DFT results

Formula, Space group, Case, Theory, Remark, Highest spin moment of any atom [Bohr magnetons]
tetragonal PtK2Br4, "P4/mmm, No. 123", "tellurium dopant on a bromine site, 1 in 16", DFT (r2SCAN), doubtful: the result may have an error that comes from the set-up or the analysis, 0.335